Simulation summary

Formula  Symmetry  Method  Position of the reflectivity dip [nm]  dip reflectance [%]
rhombohedral InCsH  R-3m  r²SCAN+rVV10  610  31
tetragonal RhCrTaTi  P4mm  DFT-r2SCAN  410  51
hexagonal AuNiS2  P6_3/mmc  DFT-r2SCAN  630  34
orthorhombic Rh3Sc5  Cmmm  DFT-r2SCAN  500  43
tetragonal In7Ir2Y  I4/mmm  DFT-r2SCAN  430  45
cubic PtBaSi  P2_13  DFT-r2SCAN  650  42
cubic SnCoTcHf  F-43m  DFT-r2SCAN  420  39
CaCd2  P63/mmc  DFT-r2SCAN  630  68
RuRhP  F-43m  DFT-r2SCAN  520  47
tetragonal PtRh2Fe5  I4/mmm  DFT-r2SCAN  570  54
ZrSnSb  Fddd  DFT-r2SCAN  390  51
monoclinic AlGa6Zn5  C2/m  DFT-r2SCAN  690  75
tetragonal GaRuCa  P4/nmm  DFT-r2SCAN  460  41
tetragonal NdB2C2  P4/mbm  DFT-r2SCAN  510  19
hexagonal Sn2Al3PdSc3  P-62m  DFT-r2SCAN  450  44
monoclinic Cu2Mg2Ge  C2/c  DFT-r2SCAN  610  57
tetragonal Fe2HfSi2  I4/mmm  DFT-r2SCAN  700  53
cubic ZnCoFeV  F-43m  DFT-r2SCAN  620  54
orthorhombic TaSrO3  Imma  DFT-r2SCAN  420  1
rhombohedral InZnAu4Cu2  R-3m  DFT-r2SCAN  510  49
tetragonal Sn4AgPd3La2  P-4m2  DFT-r2SCAN  440  36
La2IrIn  Cmcm  DFT-r2SCAN  520  39
monoclinic Ti4CN3  P2/c  DFT-r2SCAN  540  18
monoclinic Nb2SiTe4  P2/m  r²SCAN+rVV10  400  39